Simulation summary

Formula & Space group & Case & Theory & Remark & Result \\
\hline
zinc-blende InAs & F-43m & Zr on In's site, charge +1, no free-carrier scattering & r2SCAN + T-matrix and Boltzmann transport & this method missed its lab check on dopants that give free carriers; the defect's scattering is probably a little low; the host's gap nearly or wholly closes in this functional & n_defect for a 10% reduction in κL at 300 K 1.5e+19 per cm³; n_defect for a 50% reduction in κL at 300 K 2.3e+20 per cm³ \\
gaseous HfCl2(NH2)⁺ & - & cation of: amidodichlorohafnium & ωB97M-V//ωB97X-D3(BJ) & - & lowest-energy spin multiplicity 1 \\
TiN(001)/amorphous Ta2O5/TiN(001) & - & mean line of the regular O atoms 3 to 5.5 Å from the metal in the amorphous Ta2O5 in a stack & PBEsol on r2SCAN geometries & one small model of the interface & standard deviation of the site-resolved initial-state O 1s XPS shifts 0.31 eV \\
the gas-phase dissociative electron attachment e⁻ + AsH2(OtBu) → AsH2⁻ + OtBu & - & - & CCSD(T)//ωB97X-D3(BJ) & not checked against measurements & thermochemical threshold at 0 K 1.65 eV \\
oxygen vacancy in amorphous In–Ga–Zn–O (In:Ga:Zn = 5:1:6) & - & realization no. 2 of the 162-atom cell, electron chemical potential at the CBM, atomic reference ½O2 & HISS & a learned potential made the glass; not checked against measurements & site-minimum formation energy, charge 0 2.60 eV \\
adsorbate-free CoSi2(111) cut to expose an intact Si-Co-Si sandwich layer & - & Zr atom (in Cl3Zr; bonded to 3 Cl, and to 4 Si and 3 Co of the surface) of reacted ZrCl4 (split into Cl3Zr (on Co and Si) and Cl (on Co and Si)), adsorbate coverage of 0.91 per nm² & PBEsol ΔSCF on r2SCAN+rVV10 geometries & not checked against measurements; other products may be lower; less sure for a transition metal in a compound & EB(Zr 3d5/2) + Φ(adsorbate-free surface) − EB(Zr 3d5/2 of Zr bonded to 4 Cl in gas-phase ZrCl4) -3.68 eV \\
non-crystalline Al2O3 with 7.2 surface OH groups per square nanometer & - & reaction RuCp2 → Ru(C5H5)* + C5H5* (RuCp2 = bis(cyclopentadienyl)ruthenium), 1.11 nm² slab cell, gas phase at 10 Pa & transition-state theory on optB88-vdW//r2SCAN+rVV10 & r2SCAN+rVV10 missed its lab check on sticking probabilities; a higher saddle may lie on the way; one patch of a glass that a learned potential made; the product can fall back, so it assumes a further step that takes 1 s; the saddle covers only part of the step; the saddle may be that of another motion; the slab has a lower form; with estimated vibrations & common logarithm of the net per-site reaction rate in s⁻¹ at 150 °C, competition from other reactions ignored -34.3; common logarithm of the net per-site reaction rate in s⁻¹ at 250 °C, competition from other reactions ignored -30.4; common logarithm of the net per-site reaction rate in s⁻¹ at 350 °C, competition from other reactions ignored -27.7; common logarithm of the net per-site reaction rate in s⁻¹ at 450 °C, competition from other reactions ignored -25.7 \\
(100) face of bare copper & - & ordered monolayer of the thiol C2H6S (R-SH → RS* + ½ H2, R = ethyl), packing density 3.94 molecules/nm², 1 per supercell & optB88-vdW on rev-vdW-DF2 geometries & not checked against measurements; noisy by about 0.05 eV & bare-substrate work function 4.82 eV \\
InSb & F-43m & slip by 1/2[1-10] on (111), in the shuffle set & LDA on r2SCAN geometries & not checked against measurements & unstable stacking-fault energy, relaxed only along the normal 647 mJ/m² \\
reaction Ru(PhEt)(chd)* → Ru(cyclo[C(CHCH3)CHCHCHCHCH])(chd)* + H* on Ru(0001) precovered with 7.5 NH per nm² & - & 1.59 nm² cell, PhEt: ethylbenzene, chd: 1,3-cyclohexadiene & optB88-vdW//rev-vdW-DF2 & the same calculation in rev-vdW-DF2 missed its lab check on clean surfaces' barriers; it binds differently on the clean surface & coverage-induced shift of the transition-state energy from its clean-surface value, both relative to the gas phase 1.18 eV \\
amorphous InGaZnO_x (In/Ga/Zn molar ratio 3/1/2) & - & O atom (bonded to 2 Ga and 1 Zn; 2.79 Å from the defect) at interstitial H (charge +1; as a hydroxyl; nearest metals Zn at 2.2 Å, Ga at 2.5 Å, Ga at 2.8 Å, Zn at 2.8 Å and In at 3.0 Å) & r2SCAN meta-GGA & not checked against measurements; a learned potential made the glass; without the cell's charged background, about 0.2 eV higher per unit of positive charge; with the core hole its sign may differ & initial-state O 1s binding energy relative to the average for oxygen in the defect-free film -0.11 eV; initial-state ΔBE(O 1s) vs. the same atom without the defect -0.03 eV \\
H-covered GaN(0001)-(2×2) surface with N adatoms & - & reaction In(CH3)3(g) + H* → In(CH3)2* + CH4(g) (exchange with a surface group; the molecule's C atom bonds to the surface group's H atom, and the rest of the molecule stays on the surface) at a surface N adatom, periodic surface cell, 1.05 nm² & transition-state theory on RPBE//r2SCAN+rVV10 & not checked against measurements & log10(rate/s⁻¹) per free site from the gas at 1 Torr, 700 °C -6.6; log10(rate/s⁻¹) per free site from the gas at 1 Torr, 900 °C -5.2; log10(rate/s⁻¹) per free site from the gas at 1 Torr, 1100 °C -4.2 \\
underdense amorphous InGaZnO4 of density 5.24 g/cm³ & - & O atom (bonded to 2 Ga and 1 Zn at 1.86 to 2.02 Å), defect-free, melt-quenched sample 4 & r2SCAN meta-GGA & such values missed their lab check; a learned potential made the glass & oxygen-17 quadrupolar coupling C_Q 5.00 MHz; quadrupole asymmetry parameter η 0.65 \\
amorphous Ga-Zn-O with Ga:Zn = 5:1 & - & O atom (bonded to 2 Ga and 1 Zn; 2.94 Å from the defect) at an O vacancy holding two H (charge +2; as one H on metal and a hydroxyl; the missing O was bonded to 3 Ga; nearest metals Ga at 1.8 Å, Ga at 1.9 Å, Ga at 2.2 Å, Ga at 3.4 Å and Ga at 3.7 Å) & r2SCAN meta-GGA & such values missed their lab check; a learned potential made the glass & oxygen-17 quadrupolar coupling C_Q 5.95 MHz; quadrupole asymmetry parameter η 0.28 \\
bare TiN(100) surface & - & (2,4-dimethylpentadienyl)(ethylcyclopentadienyl)ruthenium adsorbed on a full inhibitor layer of ethanol (bound by EtOH → C2H5O* + ½ H2; 6.7 per nm²), 1.78 nm² slab cell, gas phase at 10 Pa & transition-state theory on rev-vdW-DF2//r2SCAN+rVV10 & not checked against measurements; with estimated vibrations & base-10 logarithm of the equilibrium fractional coverage of the intact adsorbate at 250 °C, without reactions -11.2 \\
bare monoclinic HfO2(-111) & - & one impact of a neutral 25 eV He atom, incident along the normal, aimed at a point 0.1 Å from the highest Hf atom, on a line that passes 1.69 Å from O at the top and 0.10 Å from Hf 0.9 Å below the top, slab at 0 K, at the moment of the greatest force on the projectile & r2SCAN meta-GGA & not checked against measurements; one trajectory, not a mean & potential energy change ΔE_pot from the resting slab and far-off projectile 24.47 eV \\
m-zirconia & - & zirconium vacancy defect, charge -3, spin 1/2, about C1 symmetry, nucleus: Zr with 7 O at 1.92 to 2.32 Å, 2.12 Å from the atom with the most spin & DD-PBE0 on HSE06 geometries & this charge is never the stable one; the isotropic part is numerically unsure by about 3 MHz; the isotropic part lacks core polarization & isotropic component of the ⁹¹Zr hyperfine tensor 10.2 MHz \\
amorphous SiOCN containing 11 atomic percent hydrogen (modeled as Si40O40N18C10H14) & - & one H2 molecule, TS, bottleneck of a single cell, ring of 9 Si + 6 N + 3 O, center 1.67 Å from nearest unperturbed host atom, min. contact H–H 1.83 Å & r2SCAN+rVV10 & the glass is a bond-switching model & atoms-in-molecules (AIM) net molecular charge -0.01 e; intramolecular bond distance 0.748 Å; Δr_max of the host atoms 0.24 Å; distortion energy of the glass matrix 0.05 eV \\
silicon-I & - & sulfur at a substitutional site neighboring boron at a substitutional site, charge 0, spin 1/2, about C3v symmetry, nucleus: Si with 4 Si at 2.36 Å, 9.33 Å from the atom with the most spin, mean of 3 alike & r2SCAN on HSE06 geometries & probably depends on the cell's size & N↑ − N↓ in the atom's Voronoi cell 0.004 electrons \\
w-aluminum nitride & - & interstitial hydrogen neighboring an aluminum vacancy defect, charge 0, spin 1, about Cs symmetry, nucleus: Al with 4 N at 1.87 to 1.89 Å, 1.89 Å from the atom with the most spin, mean of 2 alike & DD-PBE0 on HSE06 geometries & - & quadrupole coupling constant CQ(²⁷Al) 3.74 MHz; N↑ − N↓ in the atom's Voronoi cell 0.004 electrons \\
HfCl4 on unpassivated, bare Re(0001) & - & molecularly adsorbed at 0.95 per nm² & vdW-DF2 & the same calculation in r2SCAN+rVV10 missed its lab check & E_ads (negative for stable adsorption) -0.92 eV \\
aqueous cleavage of the Ti-N bond of Ti(NH2)3-NHTi(NH2)3 (a cluster model of a nitrogen-rich nitride of Ti) by H3PO4 & - & 3 extra explicit H2O, [etchant] = 1 M, incoming ligand coordinates to the metal first & PBE0-D3(BJ)/SMD//B3LYP-D4 & this method missed its lab check; in ωB97M-V/SMD it lies below a neighboring minimum, so is no barrier from that side; includes the metal's uptake of water; the metal may hold too few waters; forms with a further bridge, which can be much lower, were left out & first transition-state free energy referenced to the reactants at infinite separation (titanium–oxygen bond formation, 25 °C) -375.8 kJ/mol \\
sinoite (disilicon dinitride oxide) & - & nitrogen vacancy defect neighboring fluorine replacing oxygen, most stable configuration of each charge state & HSE06 hybrid DFT & not checked against measurements & charge-state transition level (-1/-2) referenced to the VBM 4.88 eV; rate of change with pressure of ET − EV for the (-1/-2) level 26 meV/GPa; pressure coefficient of the (-1/-2) transition level relative to the conduction band, as depth below the CBM 32 meV/GPa \\
gas-phase dissociative ionization e⁻ + SnMe2(NH2) → SnMe(NH2) + CH3⁺ + 2 e⁻ & - & - & B2GP-PLYP-D3(BJ)//ωB97X-D3(BJ) & not checked against measurements & thermochemical threshold at 0 K 10.91 eV \\